Computed values

With hybrid DFT (HSE06), we obtain for Cu-site Pt (site 1 of 3) in intermetallic AuCu6Sn5 [P-6m2] (1 in every 18 substituted) an average DOS within approximately ±0.4 eV of the Fermi level of 0.287 states/eV per atom.

Calculations on neutral Mo on the Se site (next to 2 Mo and 1 Nb) in Mo1 Nb1 S2 Se2 [P-1] (supercell size: 24 atoms, reference: pure elements) with optB88-vdW (remark: doubtful: it includes the strain energy of another functional's geometry) yield a formation energy of 3.52 eV.

With hybrid DFT (HSE06), we obtain for lanthanum gold germanide (La2AuGe) [P2_1/m] an average DOS within approximately ±0.4 eV of the Fermi level of 0.775 states/eV per atom.

Calculations on neutral Ge on the Si site (next to 3 Ge, 3 Mo, 2 Si and 2 W) in Ge2 Mo1 Si2 W1 [Amm2] (supercell of 36 atoms) with AM05 yield an average DOS within approximately ±0.4 eV of the Fermi level of 0.188 states/eV per atom.

Calculations on the neutral Nb self-interstitial in C5 Nb1 Si2 Ti2 [P3m1] (supercell of 30 atoms) with DFT (r2SCAN) yield a maximum host-atom displacement Δr_max of 1.869 Å.

With DFT (r2SCAN), we obtain for magnesium scandium nitride (MgSc2N) [P6_3/mmc] an a-axis length of 3.231 Å, a c of 15.79 Å, a theoretical density of 2.983 g/cm³, an average nearest-neighbor distance of 2.474 Å and a shortest interatomic contact of 2.222 Å.

Calculations on the (11-20) surface of intermetallic NiCuAl2 [R3m] (4.1 Å slab) with SOGGA yield an average DOS within approximately ±0.2 eV of the Fermi level of 0.716 states/eV per atom.

With DFT (r2SCAN), we obtain for strontium calcium tin oxide (SrCaSnO4) [Cmcm] a volume of 14.4 Å³ per atom.

With hybrid DFT (HSE06), we obtain for Ga substituting for Sn in CaIrSn [P31m] (1 in 9) an average DOS within approximately ±0.4 eV of the Fermi level of 0.350 states/eV per atom.

Calculations on neutral La on the Lu site (site 1 of 2) in lanthanum lutetium oxide (La3LuO6) [R-3] (supercell of 40 atoms) with B1WC yield a calculated largest E_g near the Fermi energy of 5.073 eV and a calculated HOMO-LUMO energy gap ΔE_HL of 5.073 eV.

Calculations on O8 Se1 Te3 [C2] with DFT (PBEsol) yield a G_H of 24.15 GPa, a Young's modulus (Voigt–Reuss–Hill average) of 60.17 GPa, a highest Γ-point phonon frequency of the simulation cell of 771.6 cm^-1, a Poisson's ratio (Voigt–Reuss–Hill average) of 0.245, a longitudinal sound velocity v_l (polycrystalline) of 3.533 km/s and a polycrystalline shear wave velocity of 2.052 km/s.

Calculations on the (110) surface of intermetallic MgAg2Zn [Fm-3m] (6.8 Å slab) with DFT (r2SCAN) yield an average nearest-neighbor distance of 2.751 Å, a film thickness (nucleus to nucleus) of 5.023 Å and a shortest interatomic contact of 2.711 Å.

With PET-OMAD-S+D3(BJ) (machine-learned potential), we obtain for In substituting for Si in Bi2Si2O7 [C2/m] (1 in 6) a ΔE_sub of 6.05 eV.

With DFT (r2SCAN), we obtain for neutral Sn on the Se site (site 4 of 4) in lead tin selenide (Pb7SnSe8) [P-1] (supercell of 32 atoms) a mean outward relaxation of the nearest neighbours around the defect of 0.001 Å and a maximum host-atom displacement Δr_max of 0.124 Å.

Calculations on Br2 Cl2 Mn1 [P-1] with rVV10 yield a largest local spin magnetic moment μ_spin of 2.716 Bohr magnetons.

With PET-OMat-S (machine-learned potential), we obtain for intermetallic SrRh2Sn2 [I4/mmm] an elastic stiffness coefficient c44 of 30.67 GPa, a Poisson's ratio (Voigt–Reuss–Hill average) of 0.323, a longitudinal sound velocity v_l (polycrystalline) of 3.788 km/s, a polycrystalline shear wave velocity of 1.938 km/s and a θ_D^el of 226.4 K.